DFT results

- AuRh in P-6m2: r2SCAN magnetic moment 0.5 μB/atom
- lead scandium sulfide (PbSc<sub>2</sub>S<sub>4</sub>) in R-3m: rVV10 elastic constant C13 20.42 GPa, elastic constant C33 56.14 GPa, elastic constant C44 11.04 GPa, Poisson's ratio (Hill average) 0.296
- intermetallic ZrVMo in P3m1: optPBE-vdW resistivity times mean free path, ρλ (in the basal plane) 9.129 10⁻¹⁶ Ω m², resistivity times mean free path, ρλ (along c) 6.320 10⁻¹⁶ Ω m²
- chalcopyrite BCuS<sub>2</sub>: r2SCAN (remark: without LO-TO splitting) highest zone-center phonon 653 cm-1